Calculated properties

Q: What does r2SCAN+rVV10 give for a free-standing (100) film of 6 cation layers cut from polar orthorhombic (Pca21) Hf0.5Zr0.5O2 (polar axis c, Hf and Zr in alternate planes, with 3 H2O taken up on each face per 26 Å² cell) (remark: the same calculation in HSE06 missed its lab check; some molecules are loosely bound and turn easily; sensitive to the arrangement of H; the k-mesh can miss a band edge)?
A: The ionisation energy (from the bulk band edge, polarization's positive face) is 5.25 eV and the ionisation energy (from the bulk band edge, polarization's negative face) is 6.55 eV.

Task: estimate the r2SCAN+rVV10 result for a polar o-phase (Pca21) ZrO2 (001) film with 6 layers of metal ions and vacuum on both sides (c is the polar axis, positive surface N-doped and negative surface F-doped, each on 1 of its O sites per 27 Å² cell) (remark: not checked against measurements; the k-mesh can miss a band edge).
Answer: ionisation energy (polarization's positive face) 7.46 eV, ionisation energy (polarization's negative face) 6.95 eV, electron affinity (polarization's positive face) 4.09 eV, electron affinity (polarization's negative face) 3.58 eV and theoretical band gap (counting any surface states) 3.37 eV